Simulation summary

* OH-terminated m-HfO2(-111) (terminal OH: 2.3 nm⁻², bridging OH: 2.3 nm⁻²), surface Hf atom (bonded to 6 O, and to Se of the adsorbate; 1.7 Å below the adsorbate-free surface's top heavy atom) beside reacted H2Se (split into HSe (on Hf) and H (on O)), areal coverage of 0.76 per square nanometer: PBEsol ΔSCF on r²SCAN+rVV10 geometries (remark: its lab check passed, but had no case like this; its calibration, in a metal, may not carry over; other products may be lower; less sure for a transition metal in a compound) binding energy Eb of the hafnium 4f7/2 level with respect to the vacuum level of the surface without adsorbates (calibrated to one measured line) 20.95 eV
* α-cristobalite SiO2 (101) with silanol number αOH = 4.9 nm⁻² (single silanols), Hf atom (in C2H5Cl2HfO2; bonded to 2 O and 2 Cl, and to 2 O of the surface) of the adsorbed product of the step O-HfCl3* + glycol → O-HfCl2(OCH2CH2OH)* + HCl (earlier: HfCl4 binds at O-H and loses Cl as HCl), areal coverage of 0.61 per square nanometer: PBEsol ΔSCF on r²SCAN+rVV10 geometries (remark: its lab check passed, but had no case like this; its calibration, in a metal, may not carry over; the product may have lower forms; less sure for a transition metal in a compound) binding energy Eb of the hafnium 4f7/2 level with respect to the vacuum level of the surface without adsorbates (calibrated to one measured line) 22.53 eV
* clean RuAl(110) surface, Hf atom (bonded to 3 N and C, and to Ru and Al of the surface) of intact adsorbed HfCp(NMe2)3, areal coverage of 1.00 per square nanometer: r²SCAN ΔSCF on r²SCAN+rVV10 geometries (remark: its lab check passed, but had no case like this; partly dissociated, with a bond stretched by over 18%; its calibration, in a metal, may not carry over; at best metastable, as a reacted form is lower; less sure for a transition metal in a compound) hafnium 4f7/2 electron binding energy below the Fermi level after calibration against a single experimental peak 14.92 eV
* amorphous Si3N4 surface with 4.3 NH2 and 4.3 NH groups per nm², Hf atom (bonded to 4 Br, and to 2 N of the surface) of intact adsorbed HfBr4, areal coverage of 0.86 per square nanometer: r²SCAN ΔSCF on r²SCAN+rVV10 geometries (remark: its lab check passed, but had no case like this; one small patch, and a learned potential made the glass; the surface is metastable, as it has a lower form; its calibration, in a metal, may not carry over; at best metastable, as a reacted form is lower; less sure, as electrons probably drifted into a level that the hole pulls down; less sure for a transition metal in a compound) binding energy Eb of the hafnium 4f7/2 level with respect to the vacuum level of the surface without adsorbates (calibrated to one measured line) 21.10 eV
* InGaZnO4 (amorphous, 6.9 surface OH per nm²), Hf atom (in C6H18HfN3; bonded to 3 N, and to 2 O of the surface) of the adsorbed product of the step O-H* + Hf(NMe2)4 → O-Hf(NMe2)3* + HNMe2, areal coverage of 0.86 per square nanometer: PBEsol ΔSCF on r²SCAN+rVV10 geometries (remark: its lab check passed, but had no case like this; one small patch, and a learned potential made the glass; the surface is metastable, as it has a lower form; its calibration, in a metal, may not carry over; the product may have lower forms; less sure for a transition metal in a compound) binding energy Eb of the hafnium 4f7/2 level with respect to the vacuum level of the surface without adsorbates (calibrated to one measured line) 19.93 eV
* gaseous tetramethoxohafnium (Hf(OMe)4), Hf atom (bonded to 4 O), isolated gas-phase molecule: PBEsol ΔSCF on r²SCAN+rVV10 geometries (remark: its lab check passed, but lacked some of these elements; its calibration, in a metal, may not carry over; less sure for a transition metal in a compound) Hf 4f7/2 binding energy (referenced to the vacuum level, calibrated to one measured line) 21.20 eV
* bare Si(100), with buckled dimers (p(2×2)), Hf atom (bonded to 4 Cl, and to 2 Si of the surface) of intact adsorbed HfCl4, coverage 0.85 per nm²: PBEsol ΔSCF on r²SCAN+rVV10 geometries (remark: its lab check passed, but had no case like this; its calibration, in a metal, may not carry over; at best metastable, as a reacted form is lower; less sure, as electrons probably drifted into a level that the hole pulls down; less sure for a transition metal in a compound) binding energy Eb of the hafnium 4f7/2 level with respect to the vacuum level of the surface without adsorbates (calibrated to one measured line) 21.79 eV
* (0001)-oriented α-Al2O3 with its surface hydroxylated to 15.3 bridging OH per nm², Hf atom (bonded to 4 Cl, and to 3 O of the surface) of intact adsorbed HfCl4, areal coverage of 0.73 per square nanometer: PBEsol ΔSCF on r²SCAN+rVV10 geometries (remark: its lab check passed, but had no case like this; its calibration, in a metal, may not carry over; less sure for a transition metal in a compound) binding energy Eb of the hafnium 4f7/2 level with respect to the vacuum level of the surface without adsorbates (calibrated to one measured line) 20.92 eV